DFT results

Crystal; Symmetry; Method; Remark; Energy relative to the C2/m phase [meV/atom]
Ge₂Si; I4/mmm; PET-OMAD-S (machine-learned potential); -; 328.2
gallium oxide; R3̄; MACE-MPA-0 (machine-learned potential); -; 85.57
magnesium metasilicate ilmenite; -; MACE-MPA-0+D3(BJ) (machine-learned potential); -; -141.5
MgZnO2; R-3m; WC; doubtful: it includes the strain energy of another functional's geometry; 4.08
ilmenite-type lithium niobate; R3̄; SevenNet-0 (machine-learned potential); -; -30.93
L10 NiFe; -; LAK; doubtful: it includes the strain energy of another functional's geometry; -47.15
cubic Ba2BiTaO6; Fm-3m; PBE; -; 14.59
titanium dioxide (anatase); -; PBE; -; 5.80
LiCuO2; Cmcm; PBE; doubtful: it includes the strain energy of another functional's geometry; 45.88